DFT results

Compound & Space group & System & Theory & HSE06 conduction band offset relative to InP for the most stable surface [eV] & Hybrid-functional (HSE06) hole barrier ΔEv from InP for the most stable surface [eV] & Lower of the HSE06 electron and hole injection barriers from InP [eV] \\
\hline
Li6MgTe4 & P42/nmc & (201) surface, against: InP & band alignment (HSE06, as a correction to r2SCAN+rVV10) & 2.37 & -0.45 & -0.45 \\